formula  space group  theory  remark  result
NbVW2  F-43m, #216  r2SCAN  metallic, and in good metals electrons carry most of the heat  electron thermal conductivity ke at 300 K (WF law) 92 W m⁻¹ K⁻¹; Pugh's ductility index (B/G) 3.62; longitudinal wave velocity 5.01 km s⁻¹; shear wave velocity 2.25 km s⁻¹; Debye sound velocity vD 2.54 km s⁻¹; Debye characteristic temperature 302 K; theoretical minimum κL 0.84 W m⁻¹ K⁻¹
Ag7FeF12  R-3, #148  r2SCAN+U  -  electric field gradient Vzz at Fe 1.76 ×10²¹ V/m²; EFG asymmetry parameter η at the Fe site 0.00
Tl5AgI6  C2/m  r2SCAN+rVV10  -  theoretical minimum vertical gap between the valence and conduction bands 2.51 eV; theoretical band gap with SOC 2.01 eV
Ca3Pd3Sn  Cmcm, #63  r2SCAN  -  C11 92.5 GPa; C12 51.5 GPa; C13 59.1 GPa; C22 82.2 GPa; C23 41.4 GPa; C33 75.0 GPa
Y3MgZn2  P4/mmm, #123  r2SCAN  -  minimum yttrium–zinc bond distance d_min 3.05 Å; minimum yttrium–magnesium bond distance d_min 3.33 Å
SrPdCl6  R-3m  r2SCAN+rVV10  -  electron effective mass mn* (density of states) 2.8 mₑ; CB effective density of states at 300 K 1.2e+20 cm^-3; energy of the next conduction band above the lowest one 0.00 eV; valence-band hole effective mass 1.7 mₑ; hole DOS mass mdh 1.8 mₑ; effective DOS Nv (T = 300 K) 6e+19 cm^-3
RbCdPuS3  P2_1/m, #11  r2SCAN+rVV10  -  mean Bader basin volume V_Bader of Rb 28.4 Å^3; mean Bader basin volume V_Bader of Cd 18.7 Å^3; mean Bader basin volume V_Bader of Pu 20.8 Å^3; mean Bader basin volume V_Bader of S 33.0 Å^3
Cs2Ce2SeS3  P3m1, #156  HSE06  -  theoretical minimum vertical gap between the valence and conduction bands 2.96 eV
FePt3  I4/mmm, #139  r2SCAN  -  Fe 3d orbital occupancy per atom 6.4; centroid of the occupied Fe 3d PDOS (EF = 0) -3.87 eV; Pt 5d orbital occupancy per atom 9.0; centroid of the occupied Pt 5d PDOS (EF = 0) -3.53 eV
La2NiAu  Pmn2_1, #31  r2SCAN  -  avg. Bader charge (La) 1.31 e; avg. Bader charge (Ni) -1.12 e; avg. Bader charge (Au) -1.50 e
Zr3Rh2Ag  P4/mmm, #123  r2SCAN  -  mean Bader basin volume V_Bader of Zr 14.4 Å^3; mean Bader basin volume V_Bader of Rh 22.2 Å^3; mean Bader basin volume V_Bader of Ag 23.2 Å^3
Th5PSe4  I4/mmm, #139  r2SCAN+rVV10  -  reflectance at 450 nm 18 %; reflectance at 550 nm 57 %; reflectance at 633 nm 71 %; reflectance at 650 nm 73 %
SrPt2Sn2  P4/nmm, #129  r2SCAN  -  interband contribution to ε2 at 0.5 eV 43; interband contribution to ε2 at 0.75 eV 54; interband contribution to ε2 at 1 eV 42; interband contribution to ε2 at 1.25 eV 25; interband contribution to ε2 at 1.5 eV 20; interband contribution to ε2 at 2 eV 13
SrIn2As2  P21/m  r2SCAN+rVV10  -  minimum indium–arsenic bond distance d_min 2.67 Å; minimum strontium–arsenic bond distance d_min 3.10 Å
NbRhP  Pnma, #62  r2SCAN  -  mean Bader basin volume V_Bader of Nb 13.2 Å^3; mean Bader basin volume V_Bader of Rh 15.0 Å^3; mean Bader basin volume V_Bader of P 14.3 Å^3
CaPtZn2  Cmcm, #63  r2SCAN  -  CIELAB lightness L* 84; a* coordinate in CIELAB color space -2; b* value 8; chroma (C*ab) 8